{"compound": "monoclinic Fe₄Ti₂O₉", "space_group": "Cc, monoclinic", "method": "the RPA on the spins' coupling (on r²SCAN+U's orbitals)", "RPA energy gain of ferromagnetic over antiparallel alignment [meV per magnetic atom]": -73}
{"compound": "rhombohedral Zr₂Be₁₇", "space_group": "R3̄m, rhombohedral", "method": "r2SCAN", "B0 [GPa]": 130}